As2SSe2 [R-3m, #166], (0001) biaxial strain, ε = -0.75% by PBE0-1/3 => calculated direct gap Eg,dir 1.710 eV
potassium antimonide [P63/mmc, #194] by DD-RSH-CAM => calculated direct gap Eg,dir 1.055 eV; vs lab value: band gap 1.1 eV (α)
lithium yttrium aluminum oxide Li2YAlO4 [I-42m, #121], constrained to the Li2LaAlO4 lattice by HSE03 => calculated direct gap Eg,dir 6.053 eV
Mg2Pb3S3Se2 [R-3m, #166], ε_biax = +2% in the (10-10) plane, all other strains zero by HSE => calculated direct gap Eg,dir 1.478 eV, E_strain 8.097 meV atom⁻¹, average in-plane stress (tensile positive) 2.581 GPa
ZrSSe [P21/m, #11], (100) biaxial strain, ε = -0.75% by r²SCAN => calculated direct gap Eg,dir 1.014 eV
BaLuO6I [P312, #149] by GGA-PBEsol => calculated direct gap Eg,dir 2.267 eV
InAl5As3Sb3 [P3m1, #156], ε_biax = -1.5% in the (11-20) plane, all other strains zero by r²SCAN => calculated direct gap Eg,dir 0.832 eV
CsLaSe2O8 [P-3m1, #164], constrained to the CsLaS2O8 lattice by WC => calculated direct gap Eg,dir 4.314 eV